Calculated properties

orthorhombic NiCuLaGe$_2$ in No. 67, point defect Si$_\text{Ge}$ (5-fold site), 1-in-12 replacement; r2SCAN+SOC; density of states within about 0.4 eV of the Fermi energy: 0.415 states/eV per atom
monoclinic CuMgCa in No. 14, point defect Sn$_\text{Mg}$, 1-in-8 replacement; mBEEF; density of states within about 0.4 eV of the Fermi energy: 0.507 states/eV per atom